Calculated properties

Compound; Space group; System; Method; Remark; Result
Zn8S5SeTe2; P3m1; neutral Zn-site vacancy (V_{Zn}) (site 3 of 8), 48 atoms/cell; GGA-PBEsol; -; "average outward displacement of the defect's nearest neighbors -0.139 angstrom; largest atomic shift in the host crystal 0.258 angstrom"
In3GaTe3S; Cm; neutral S antisite on the In site (S_{In}) (4-fold site), 32 atoms/cell; r²SCAN; -; "average outward displacement of the defect's nearest neighbors 0.087 angstrom; largest atomic shift in the host crystal 0.732 angstrom"
Ba8AgAs5; I-4; neutral Ba vacancy (site 2 of 2), 28-atom cell; r²SCAN; -; "average outward displacement of the defect's nearest neighbors -0.017 angstrom; largest atomic shift in the host crystal 3.333 angstrom"
Hf3ZrCo4; R-3m; neutral Co-site vacancy (V_{Co}) (next to 5 Hf and 3 Zr), 32 atoms/cell; r²SCAN; -; "average outward displacement of the defect's nearest neighbors -0.051 angstrom; largest atomic shift in the host crystal 0.074 angstrom"
MoCr4; I4/m; neutral Mo-site vacancy (V_{Mo}), 25 atoms/cell; r²SCAN; -; "average outward displacement of the defect's nearest neighbors -0.026 angstrom; largest atomic shift in the host crystal 0.060 angstrom"
MgLa2Sn9; P4/mmm; neutral Mg antisite on the La site (Mg_{La}), 24 atoms/cell; r²SCAN; -; "average outward displacement of the defect's nearest neighbors -0.115 angstrom; largest atomic shift in the host crystal 0.231 angstrom"
Ti3NbGe5Si3; P2; neutral Nb antisite on the Ge site (Nb_{Ge}) (next to 8 Ge, 2 Nb, 1 Si and 3 Ti), 36 atoms/cell; r²SCAN; -; "average outward displacement of the defect's nearest neighbors -0.012 angstrom; largest atomic shift in the host crystal 0.142 angstrom"
BaPbHf2O6; Amm2; neutral Pb-site vacancy (V_{Pb}), 40 atoms/cell; r²SCAN; doubtful: a label or description may not fit the structure that was computed; average outward displacement of the defect's nearest neighbors 0.224 angstrom
KNbO₄Rb₂; I-42m; neutral antisite K on the Rb sublattice, simulation box of 40 atoms; r²SCAN; -; "average outward displacement of the defect's nearest neighbors -0.108 angstrom; largest atomic shift in the host crystal 0.116 angstrom"
Sr2Pd3Ge; R-3m; neutral Ge antisite on the Pd site (Ge_{Pd}), 24 atoms/cell; r²SCAN; -; "average outward displacement of the defect's nearest neighbors 0.013 angstrom; largest atomic shift in the host crystal 0.119 angstrom"
Hf2TiVO8; Pmmm; neutral vanadium antisite on the Hf site (site 2 of 2), 36 atoms/cell; r²SCAN; -; "average outward displacement of the defect's nearest neighbors -0.089 angstrom; largest atomic shift in the host crystal 0.102 angstrom"
Na2SrSnCl6; R3; neutral Na-site vacancy (V_{Na}) (site 1 of 2), 30 atoms/cell; HSE; -; "average outward displacement of the defect's nearest neighbors 0.130 angstrom; largest atomic shift in the host crystal 0.372 angstrom"
ZnIn6GeN8; Pm; neutral Ge antisite on the In site (Ge_{In}) (site 6 of 6), 32 atoms/cell; r²SCAN; -; "average outward displacement of the defect's nearest neighbors -0.223 angstrom; largest atomic shift in the host crystal 0.242 angstrom"
Mg7In; Fm-3m; neutral Mg-site vacancy (V_{Mg}) (next to 12 Mg), 64 atoms/cell; r²SCAN; -; "average outward displacement of the defect's nearest neighbors 0.003 angstrom; largest atomic shift in the host crystal 0.029 angstrom"
Ge5Si2C9; Pm; neutral C-site vacancy (V_{C}) (site 1 of 9), 32 atoms/cell; GGA-PBEsol; -; "average outward displacement of the defect's nearest neighbors 0.119 angstrom; largest atomic shift in the host crystal 1.623 angstrom"
V15Pt; Pm-3m; neutral Pt antisite on the vanadium site (Pt_{V}) (site 1 of 4), 32 atoms/cell; r²SCAN; -; "average outward displacement of the defect's nearest neighbors 0.052 angstrom; largest atomic shift in the host crystal 0.052 angstrom"
AgCuHgSnTe4; I-4; neutral Hg-site vacancy (V_{Hg}), 32 atoms/cell; r²SCAN; -; "average outward displacement of the defect's nearest neighbors -0.225 angstrom; largest atomic shift in the host crystal 0.241 angstrom"
Mg2Rh3In; Cmmm; neutral In-site vacancy (V_{In}), 54 atoms/cell; r²SCAN; -; "average outward displacement of the defect's nearest neighbors -0.079 angstrom; largest atomic shift in the host crystal 0.092 angstrom"
Nb3CN2; Immm; neutral C antisite on the N site (C_{N}), 30 atoms/cell; r²SCAN; -; "average outward displacement of the defect's nearest neighbors -0.077 angstrom; largest atomic shift in the host crystal 0.106 angstrom"
Sc3ZrSn2N2; P3m1; neutral N-site vacancy (V_{N}) (next to 3 Sc and 3 Zr), 32 atoms/cell; r²SCAN; -; "average outward displacement of the defect's nearest neighbors 0.080 angstrom; largest atomic shift in the host crystal 0.088 angstrom"
Tl3OAt; P63/mmc; neutral At vacancy, 30-atom cell; r²SCAN; -; "average outward displacement of the defect's nearest neighbors -0.007 angstrom; largest atomic shift in the host crystal 0.104 angstrom"
Pt2PdAl; P4/mbm; neutral Pt antisite on the Pd site (Pt_{Pd}), 32 atoms/cell; r²SCAN; -; "average outward displacement of the defect's nearest neighbors -0.004 angstrom; largest atomic shift in the host crystal 0.023 angstrom"
Co3Ni7; C2/m; neutral Ni-site vacancy (V_{Ni}) (site 4 of 4), 30 atoms/cell; GGA-PBEsol; -; "average outward displacement of the defect's nearest neighbors -0.026 angstrom; largest atomic shift in the host crystal 0.047 angstrom"
Zn2Ga3AlO8; R-3m; neutral O-site vacancy (V_{O}) (next to 1 Al, 2 Ga and 1 Zn), 28 atoms/cell; r²SCAN; -; "average outward displacement of the defect's nearest neighbors -0.084 angstrom; largest atomic shift in the host crystal 0.335 angstrom"